Simulation summary

We ran PET-OMat-S (machine-learned potential) on molybdenum monophosphide (P-6m2, No. 187) (uniaxial [11-20] strain of +2.4%) and found that its energy difference ΔE with respect to the unstrained lattice is 6.490 meV per atom and its applied uniaxial stress (σ > 0 for tension) is 5.862 GPa.
We ran GFN1-xTB (tight binding) on ZrTiS4 (P2_12_12, No. 18) and found that its calculated bandgap is 0.18 eV.